DFT results

Al1 Re8 Ti3 in P3m1, biaxial ε_∥ = +1.5%, (0001) plane / PBEsol (remark: doubtful: the average over energy may be far from the value at the Fermi level itself, and can even change the other way) / density of states within about 0.4 eV of the Fermi energy: 0.831 states/eV per atom
Ag6 Al1 Ga1 Sr4 in Fmm2 / N12 / density of states within about 0.4 eV of the Fermi energy: 0.556 states/eV per atom
Co1 Fe1 Ge4 Y2 in C2, Amm2-ordered / HSE06 / density of states within about 0.4 eV of the Fermi energy: 0.476 states/eV per atom
Ni2 Si3 V1 in Ibam / r2SCAN / density of states within about 0.4 eV of the Fermi energy: 0.480 states/eV per atom / energy difference ΔE with respect to the P-4m2 ordered configuration: 84.62 meV/atom
Co10 Fe1 Ni1 in Pmm2, external pressure of 20 GPa / OFR2 / density of states within about 0.4 eV of the Fermi energy: 0.916 states/eV per atom / spin polarization P close to the Fermi level: -42.87 % / largest on-site spin moment: 2.365 μB
PuIn3 in Pm-3m / PBEsol / density of states within about 0.4 eV of the Fermi energy: 1.557 states/eV per atom
Ge2 Pd1 in Cmce / r2SCAN / density of states within about 0.4 eV of the Fermi energy: 0.335 states/eV per atom
Pb1 Rh6 Sn1 in C2/m, C2/m-ordered / PBEsol / density of states within about 0.4 eV of the Fermi energy: 1.100 states/eV per atom / energy difference ΔE with respect to the Cmmm ordered configuration: -2.013 meV/atom
As1 Mo1 P1 in Pca2_1, biaxial ε_∥ = +2%, (001) plane / PBEsol / density of states within about 0.4 eV of the Fermi energy: 0.268 states/eV per atom / E_strain: 12.61 meV/atom / ⟨σ_∥⟩ (tension positive): 6.352 GPa
Cu1 Fe2 Ni9 in P4/mmm / LDA / density of states within about 0.4 eV of the Fermi energy: 1.048 states/eV per atom / spin polarization P close to the Fermi level: -44.59 % / largest on-site spin moment: 2.657 μB
Ag5 Se1 Te2 in C2/c, biaxial ε_∥ = +2.4%, (001) plane / v2-sregTM (remark: doubtful: the average over energy may be far from the value at the Fermi level itself, and can even change the other way) / density of states within about 0.4 eV of the Fermi energy: 0.421 states/eV per atom
In1 Mn4 Ni1 Se8 in F-43m / LDA / density of states within about 0.4 eV of the Fermi energy: 0.577 states/eV per atom / spin polarization P close to the Fermi level: 24.14 % / largest on-site spin moment: 3.854 μB
Cu4 Sn2 Sr1 in I4/mcm, biaxial ε_∥ = +1.2%, (001) plane / AM05 / density of states within about 0.4 eV of the Fermi energy: 0.299 states/eV per atom
Mn1 Pt1 Te1 in R3m / OFR2 / density of states within about 0.4 eV of the Fermi energy: 0.233 states/eV per atom / largest on-site spin moment: 4.155 μB
Ni4 Pd3 in Imm2, without spin polarization / r2SCAN / density of states within about 0.4 eV of the Fermi energy: 2.033 states/eV per atom
TiSn2Pt2Te10 in P3m1 / LDA / density of states within about 0.4 eV of the Fermi energy: 0.516 states/eV per atom